DFT results

Crystal & System & Theory & Remark & ¹¹⁵In quadrupole coupling C_Q (eQV_zz/h) [MHz] & Asymmetry parameter η of the electric field gradient tensor \\
\hline
amorphous InGaZnO4 (cooled at 270 K/ps) & In atom (with a share of the trapped electrons; neighbours O at 2.12, 2.13, 2.14 and 2.18 Å; nearest metal In at 3.08 Å; 1.67 Å from the defect) at an O vacancy (charge 0; the missing O was bonded to 2 In and 1 Ga; nearest metals In at 1.7 Å, In at 1.8 Å, Ga at 2.4 Å, Ga at 3.5 Å and In at 3.7 Å) & HSE06 on r2SCAN geometries & such values missed their lab check, which had only other elements; a learned potential made the glass; includes a lasting rearrangement of the glass & 138 & 0.44 \\